DFT results

amorphous In-Ga-Zn oxide (In:Ga:Zn = 4:2:3), Zn atom (bonded to 4 O and 1 H; to 4 O without the defect; 2.01 Å from the defect) at interstitial H (charge -1; as H on metal; nearest metals Zn at 1.6 Å, Zn at 2.0 Å, Ga at 2.5 Å, In at 3.2 Å and In at 3.2 Å) / LAK on r²SCAN geometries (remark: such values missed their lab check; a learned potential made the glass; usually not the lowest form at this charge) / QCC C_Q for Zn-67 11.5 MHz
carbon-doped oxide (SiCOH) with two CH3 for every three Si (amorphous Si27C18O45H54 model), reaction Si-CH3 + HBr → Si-Br + CH4 of one molecule with one Si-CH3 bond, at one 1.83 Å bond picked for a low transition state, with the attacked Si bonded to 3 O and 1 C, and the leaving C to 3 H and 1 Si at angles of 110°, 110° and 113° to the bond / transition-state theory on r²SCAN+rVV10 (remark: not checked against measurements; the glass is a bond-switching model; may be several orders of magnitude too high; no tunnelling or back reaction) / decadic logarithm of the rate coefficient in s⁻¹ for a molecule in the site neighbouring the bond at 25 °C -14.1 / lg r at 25 °C (reaction frequency r per bond in s⁻¹, gas uptake equilibrated at 1 bar) -16.2